Within HSE06 hybrid DFT, ordered LiSn0.5Ge0.5Se0.5S1.5 in Cm (remark: doubtful: the cell and its end members may not have kept one structure) is found to have an energy of mixing from Li2SnGeS4 and Li2SnGeSe4 in the Cm structure of 4.830 meV/atom.
ordered LiSn0.5Ge0.5SeS in Cm was studied in WC (remark: doubtful: it includes the strain energy of another functional's geometry), where its energy of mixing from Li2SnGeS4 and Li2SnGeSe4 in the Cm structure equals -2.859 meV/atom.
Li2SnGeSe3S in Cm was studied in DFT (PBEsol) (remark: doubtful: the cell and its end members may not have kept one structure), where its energy of mixing from Li2SnGeS4 and Li2SnGeSe4 in the Cm structure equals -1.152 meV/atom.